Within a search for surface states (r2SCAN), low clinoenstatite MgSiO3 (remark: may differ on a face or cut of like energy) is found to have a calculated part of the gap that surface states fill of 0.79 eV, a calculated reach of filled surface states into the gap of 0.73 eV and a calculated reach of empty surface states into the gap of 0.06 eV. As1 Cl1 O4 Sr2 in Pbcm was studied in a search for surface states (r2SCAN), where its calculated part of the gap that surface states fill equals 0.09 eV, its calculated reach of filled surface states into the gap equals 0.09 eV and its calculated reach of empty surface states into the gap equals 0.00 eV. Within a search for surface states (r2SCAN+rVV10), ordered In0.5Al0.5Se in C2/c is found to have a calculated part of the gap that surface states fill of 0.00 eV, a calculated reach of filled surface states into the gap of 0.00 eV and a calculated reach of empty surface states into the gap of 0.00 eV. Within a search for surface states (r2SCAN), Mg2SiO4 in R-3 is found to have a calculated part of the gap that surface states fill of 0.63 eV, a calculated reach of filled surface states into the gap of 0.55 eV and a calculated reach of empty surface states into the gap of 0.08 eV. Within a search for surface states (r2SCAN), Mg1 O9 Si4 in P-1 is found to have a calculated part of the gap that surface states fill of 0.71 eV, a calculated reach of filled surface states into the gap of 0.43 eV and a calculated reach of empty surface states into the gap of 0.28 eV. As1 La3 Te3 in R3c (face: (1 1 0), atoms: as cut) was studied in a search for surface states (r2SCAN+rVV10), where its calculated part of the gap that surface states fill equals 0.15 eV, its calculated reach of filled surface states into the gap equals 0.15 eV and its calculated reach of empty surface states into the gap equals 0.00 eV. As1 Ga3 Se3 in Pmm2 was studied in a search for surface states (r2SCAN+rVV10), where its calculated part of the gap that surface states fill equals 0.00 eV, its calculated reach of filled surface states into the gap equals 0.00 eV and its calculated reach of empty surface states into the gap equals 0.00 eV. Within a search for surface states (r2SCAN), Ca1 Hf1 N2 in P4/nmm (remark: may differ on a face or cut of like energy) is found to have a calculated part of the gap that surface states fill of 0.10 eV, a calculated reach of filled surface states into the gap of 0.04 eV and a calculated reach of empty surface states into the gap of 0.06 eV. Be1 F2 H2 O6 S1 Sr2 in C2 was studied in a search for surface states (r2SCAN) (remark: may differ on a face or cut of like energy), where its calculated part of the gap that surface states fill equals 0.61 eV, its calculated reach of filled surface states into the gap equals 0.50 eV and its calculated reach of empty surface states into the gap equals 0.11 eV. Within a search for surface states (r2SCAN), ZnSO4 in Cmcm (remark: may differ on a face or cut of like energy) is found to have a calculated part of the gap that surface states fill of 0.07 eV, a calculated reach of filled surface states into the gap of 0.07 eV and a calculated reach of empty surface states into the gap of 0.00 eV. Within a search for surface states (r2SCAN+rVV10), Be1 Te2 Zn1 in Pna21 (remark: may differ on a face or cut of like energy) is found to have a calculated part of the gap that surface states fill of 0.09 eV, a calculated reach of filled surface states into the gap of 0.00 eV and a calculated reach of empty surface states into the gap of 0.09 eV. Within a search for surface states (r2SCAN), Ag1 Al3 As1 P1 S2 in Pmc21 is found to have a calculated part of the gap that surface states fill of 0.04 eV, a calculated reach of filled surface states into the gap of 0.04 eV and a calculated reach of empty surface states into the gap of 0.00 eV. ZnGa2P4H4 in I-4 was studied in a search for surface states (r2SCAN) (remark: may differ on a face or cut of like energy; a learned potential puts a cut that couldn't be used 0.05 J/m² lower), where its calculated part of the gap that surface states fill equals 0.24 eV, its calculated reach of filled surface states into the gap equals 0.24 eV and its calculated reach of empty surface states into the gap equals 0.00 eV. ordered Ga0.5Al1.5O3 in R3 was studied in a search for surface states (r2SCAN) (remark: may differ on a face or cut of like energy), where its calculated part of the gap that surface states fill equals 2.54 eV, its calculated reach of filled surface states into the gap equals 1.39 eV and its calculated reach of empty surface states into the gap equals 1.15 eV. Within a search for surface states (r2SCAN+rVV10), CdBeTe2 in I-42d is found to have a calculated part of the gap that surface states fill of 0.00 eV, a calculated reach of filled surface states into the gap of 0.00 eV and a calculated reach of empty surface states into the gap of 0.00 eV. Within a search for surface states (r2SCAN), Be2 Mg1 Te4 Zn1 in I-4 is found to have a calculated part of the gap that surface states fill of 0.15 eV, a calculated reach of filled surface states into the gap of 0.00 eV and a calculated reach of empty surface states into the gap of 0.15 eV. Within a search for surface states (r2SCAN+rVV10), defect chalcopyrite ZnAl2Te4 (remark: may differ on a face or cut of like energy) is found to have a calculated part of the gap that surface states fill of 0.60 eV, a calculated reach of filled surface states into the gap of 0.60 eV and a calculated reach of empty surface states into the gap of 0.00 eV. Within a search for surface states (r2SCAN+rVV10), B12 Be1 N2 in R-3m (remark: may differ on a face or cut of like energy; the crystal distorts in a learned potential) is found to have a calculated part of the gap that surface states fill of 2.58 eV, a calculated reach of filled surface states into the gap of 0.68 eV and a calculated reach of empty surface states into the gap of 1.89 eV. As1 O5 Sb1 in P212121 was studied in a search for surface states (r2SCAN) (remark: may differ on a face or cut of like energy), where its calculated part of the gap that surface states fill equals 1.18 eV, its calculated reach of filled surface states into the gap equals 1.18 eV and its calculated reach of empty surface states into the gap equals 0.00 eV. Within a search for surface states (r2SCAN), Ga1 O4 P1 in P21/c is found to have a calculated part of the gap that surface states fill of 0.24 eV, a calculated reach of filled surface states into the gap of 0.12 eV and a calculated reach of empty surface states into the gap of 0.12 eV. Al1 In3 S8 Tl4 in Cc was studied in a search for surface states (r2SCAN+rVV10), where its calculated part of the gap that surface states fill equals 0.00 eV, its calculated reach of filled surface states into the gap equals 0.00 eV and its calculated reach of empty surface states into the gap equals 0.00 eV. Within a search for surface states (r2SCAN), zircon-type YAsO4 in I41/amd is found to have a calculated part of the gap that surface states fill of 0.41 eV, a calculated reach of filled surface states into the gap of 0.41 eV and a calculated reach of empty surface states into the gap of 0.00 eV. Within a search for surface states (r2SCAN+rVV10), Si2O3Cl2 in I-42d (face: (1 1 0), atoms: as cut) is found to have a calculated part of the gap that surface states fill of 6.33 eV, a calculated reach of filled surface states into the gap of 1.92 eV and a calculated reach of empty surface states into the gap of 4.40 eV. Ba1 Ga4 O7 in P-31c was studied in a search for surface states (r2SCAN) (remark: may differ on a face or cut of like energy), where its calculated part of the gap that surface states fill equals 0.39 eV, its calculated reach of filled surface states into the gap equals 0.34 eV and its calculated reach of empty surface states into the gap equals 0.05 eV. Within a search for surface states (r2SCAN), As1 Ba2 Cl1 O4 in Pbcm is found to have a calculated part of the gap that surface states fill of 0.19 eV, a calculated reach of filled surface states into the gap of 0.19 eV and a calculated reach of empty surface states into the gap of 0.00 eV. Within a search for surface states (r2SCAN+rVV10), AgCuMgSiTe4 in Pc is found to have a calculated part of the gap that surface states fill of 0.08 eV, a calculated reach of filled surface states into the gap of 0.08 eV and a calculated reach of empty surface states into the gap of 0.00 eV. Be2 Ga1 N4 P1 in I-42m was studied in a search for surface states (r2SCAN), where its calculated part of the gap that surface states fill equals 1.80 eV, its calculated reach of filled surface states into the gap equals 1.29 eV and its calculated reach of empty surface states into the gap equals 0.51 eV. Within a search for surface states (r2SCAN), Be1 Ge2 N4 Zn1 in Pmn21 is found to have a calculated part of the gap that surface states fill of 0.16 eV, a calculated reach of filled surface states into the gap of 0.07 eV and a calculated reach of empty surface states into the gap of 0.09 eV. Al1 As1 Be7 Te7 in Pmm2 was studied in a search for surface states (r2SCAN+rVV10), where its calculated part of the gap that surface states fill equals 0.20 eV, its calculated reach of filled surface states into the gap equals 0.00 eV and its calculated reach of empty surface states into the gap equals 0.20 eV. Within a search for surface states (r2SCAN), Mg3 N1 P1 in Pnma (face: (0 0 1), atoms: as cut) is found to have a calculated part of the gap that surface states fill of 1.70 eV, a calculated reach of filled surface states into the gap of 0.33 eV and a calculated reach of empty surface states into the gap of 1.37 eV. Within a search for surface states (r2SCAN), Ca1 O9 Si4 in P21 is found to have a calculated part of the gap that surface states fill of 0.16 eV, a calculated reach of filled surface states into the gap of 0.14 eV and a calculated reach of empty surface states into the gap of 0.02 eV. Within a search for surface states (r2SCAN+rVV10), Be1 Mg1 Te4 Zn2 in I-4 is found to have a calculated part of the gap that surface states fill of 0.04 eV, a calculated reach of filled surface states into the gap of 0.00 eV and a calculated reach of empty surface states into the gap of 0.04 eV.